Computed values

Task: estimate the DD-PBE0 on r2SCAN geometries result for an extra Co atom in amorphous Al2SiO5 (mean over cells' lowest sites) (remark: not checked against measurements; a learned potential made the glass; charge or spin leaves the guest in some cells; an electronic state is unsure; this method may prefer other sites).
Answer: (+2/+3) defect level above the top of the valence band 1.08 eV

Task: estimate the RPBE//rev-vdW-DF2 result for COOH adsorbed on Cl-precovered Mo(321) with 7.2 Cl atoms per nm² (periodic surface cell of 1.11 square nanometres) (remark: the same calculation in rev-vdW-DF2 missed its lab check on clean surfaces).
Answer: ΔEf (vs. H2O(g), CH4(g), H2(g)) 2.15 eV and change in E_ads with respect to the pristine surface (positive = less strongly bound) 0.93 eV

Q: What does DD-RSH-CAM give for a B substitutional on Si (B_{Si}) in zircon (ZrSiO4) (remark: this charge state isn't settled)?
A: The d_min(B–O), q = +3 is 1.32 angstrom and the off-centre displacement of the B atom at charge +3 is 0.56 angstrom.

Q: What does HSE06+D3(BJ) + transition-state theory with a kT/h prefactor give for a normal Al-Sn bond close to the amorphous Al2O3/SnO(001) interface (0.7 Å into the SnO from interface 1, total charge 0, reaction: Al-Sn + HCl → Al-Cl + H-Sn) (remark: one path at one site in one model; not checked against measurements)?
A: The log10 kf (kf in s⁻¹, ZPE-corrected) at 125 °C is -0.9, the log10 kf (kf in s⁻¹, ZPE-corrected) at 400 °C is 5.0, the log10(k_rev/s⁻¹) with zero-point energy correction at 125 °C is 3.6 and the log10(k_rev/s⁻¹) with zero-point energy correction at 400 °C is 7.6.

Task: estimate the rev-vdW-DF2 with HSE06 band edges result for a Pb substitutional on Cd (Pb_{Cd}) in cubic CdS [F-43m, no. 216] (Δμi = 0 for all elements, relative to the elemental phases) (remark: not checked against measurements).
Answer: formation energy for EF in the middle of the band gap 0.95 eV and energetically most favorable charge state, Fermi level halfway between VBM and CBM 0.00 e

Task: estimate the r2SCAN ΔSCF on r2SCAN+rVV10 geometries result for an N atom (in C9H17N2Zr; bonded to 2 C and Zr; one of 2 alike) of reacted ZrCp(NMe2)3 (split into C9H17FN2Zr (with F from the slab, with no bond to the surface) and C2H6N (on Si)) on low-cristobalite SiO2(101) with surface fluorine at an areal density of 4.9 nm⁻² (surface coverage 0.61 nm⁻²) (remark: not checked against measurements; other products may be lower).
Answer: ΔEB N 1s relative to ZrCp(NMe2)3 in the gas phase, N with 2 C and Zr neighbours, averaged over 3 atoms 0.51 eV, initial-state part of the N 1s shift (relative to N bonded to 2 C and Zr in gaseous ZrCp(NMe2)3, a mean over 3 such atoms) 0.93 eV and final-state (screening) part of the N 1s shift (relative to N bonded to 2 C and Zr in gaseous ZrCp(NMe2)3, a mean over 3 such atoms) -0.42 eV

Q: What does DD-RSH-CAM give for Ir on Ti's site in tetragonal BaTiO3 [P4mm] (remark: the perfect host is probably unstable at 0 K; spin-orbit coupling matters here, and is left out; less sure for a partly filled d or f shell; a charge may not be stable)?
A: The (0/+1) defect level above the top of the valence band is 2.09 eV, the donor ionization energy (0/+1) is 2.23 eV, the acceptor ionization energy (−1/0) is 2.10 eV and the (−1/0) defect level below the bottom of the conduction band is 2.22 eV.

Q: What does rev-vdW-DF2 give for the reaction Ir(CH2CHCH2)(CO)3* → Ir(CO)3* + CH2CHCH2* on Ir(211) precovered with 7.7 O per nm² (1.82 nm² cell) (remark: this method missed its lab check on clean surfaces' barriers; an adsorbed state may be short-lived; it may split as it lands; the barrier may be too high, as the path starts above the reactants' lowest state; a lower path may have been missed)?
A: The forward activation barrier from the adsorbed reactant is 0.94 eV.